{"formula": "S diffusion along the Σ9 (221)[1-10] symmetric tilt grain boundary in fcc Ag", "xc": "PBEsol", "remark": "the same calculation in r2SCAN missed its lab check; may depend on the cell's width", "migration barrier of the S interstitial or interstitialcy (along [11-4]) [eV]": 1.12}